1. O interstitial near the Si(001) interface with Al<sub>2</sub>O<sub>3</sub>, 7.7 Å into the Si from interface 2, the lower (001) face of Si against Al2O3, bonded to 2 Si at charge 0, Fermi level at the VBM of Si, against O2 molecules: HISS (remark: one site in one model; not converged with the cell's size; not checked against measurements) ΔE<sub>f</sub>, charge state 0 -3.05 eV
2. Al vacancy near the interface of SiO<sub>2</sub> on the polar faces of Al<sub>0.25</sub>Ga<sub>0.75</sub>N, 5.8 Å into the Al0.25Ga0.75N from interface 1, the metal face, (0001), of Al0.25Ga0.75N against SiO2, at a site bonded to 4 N, Fermi level at the VBM of Al0.25Ga0.75N, against fcc Al: r²SCAN (remark: one site in one model; the defect moves or rebonds away from this site; not converged with the cell's size; not checked against measurements) ΔE<sub>f</sub>, charge state +2 8.67 eV